First-principles data

- Sr2SeI2 [P-3m1]: r²SCAN+rVV10 volume 39 Å³ per atom
- trigonal Sn₈PtNi₇ [P3̄m1], uniaxial strain ∥ [11̄00]: -0.75%: r²SCAN+SOC density of states within about 0.4 eV of the Fermi level 0.440 states/eV per atom
- C14 Cr₂Ti [P6₃/mmc], pressure: 3 GPa: HSE06 calculated band gap 0.0 eV
- tetragonal GeZr₂C₂Sn [I4̄m2]: PBEsol volume 19 Å³ per atom
- TbPtBi [F-43m], on the lattice of TbPtSb: PBEsol+U+SOC density of states within about 0.2 eV of the Fermi level 0.029 states/eV per atom, largest spin moment on one atom 5.875 μB, largest orbital moment on one atom, in size 1.427 μB
- cubic NiUBa₂O₆ [Fm3̄m]: MACE-MPA-0 (machine-learned potential) shear modulus (Hill average) 51.53 GPa, Young's modulus (Hill average) 133.4 GPa, Poisson's ratio (Hill average) 0.294, longitudinal speed of sound in a polycrystal 4.904 km/s, transverse speed of sound in a polycrystal 2.650 km/s, elastic Debye temperature 356.2 K
- triclinic AuK₄I₂Cl [P1̄]: PET-MAD-S 1.6 (machine-learned potential) lowest optical phonon at the zone centre (negative if imaginary) 25.63 cm⁻¹
- trigonal In₅AlP₆ [P31m]: PET-MAD-S 1.6 (machine-learned potential) volume 25 Å³ per atom
- PdLi8 [I4/mmm]: r²SCAN density 1.722 g/cm³
- triclinic BaCs₂O₂ [P1̄]: MACE-MPA-0 (machine-learned potential) volume 32 Å³ per atom
- monoclinic Sn₂TaZrS₈ [P2/m], +2.4% equibiaxial strain in (100): r²SCAN+D3(BJ) volume 23 Å³ per atom
- orthorhombic Os₃Mo [Pmmn], keeping the CrOs₃ lattice: HSE06 density of states within about 0.2 eV of the Fermi level 0.578 states/eV per atom
- tetragonal GaInIr₂Fe₂Hf₂ [P4̄m2], keeping the Hf₂Fe₂Ir₂AlGa lattice: r²SCAN mean distance to the nearest neighbour 2.642 Å, mean distance from the In site to its 8 nearest neighbours 2.689 Å
- rhombohedral TlSmTe₂ [R3̄m]: PBEsol+SOC density of states within about 0.2 eV of the Fermi level 2.419 states/eV per atom, largest spin moment on one atom 5.276 μB, largest orbital moment on one atom, in size 2.004 μB
- monoclinic elemental silicon [C2/m]: r²SCAN0 calculated smallest direct gap 1.858 eV; vs lab value: Si (Fd-3m): smallest direct gap 3.48 eV
- orthorhombic Sn₂CdSe₂Te [Fmm2], keeping the GeSn₂Se₂Te lattice: PBEsol density of states within about 0.2 eV of the Fermi level 0.227 states/eV per atom